First-principles data

cesium hydrogen selenate in P2<sub>1</sub>/c, monoclinic / r²SCAN / modulus of rigidity (G): 8.0 GPa / E-modulus: 20.5 GPa / lateral contraction ratio ν: 0.29 / calculated density: 3.72 g cm⁻³ / bulk modulus (K): 15.5 GPa / elastic anisotropy index Aᵁ: 0.87